Calculated properties

- tetragonal PtRh2Ru [I-4m2], +1.5% axial strain in the [001] direction: HSE06 (remark: without LO-TO splitting) highest phonon wavenumber at q = 0 (without LO–TO splitting) 216 cm⁻¹
- Be3CdTe4 [P-43m]: WC (remark: without LO-TO splitting) highest phonon wavenumber at q = 0 (without LO–TO splitting) 478 cm⁻¹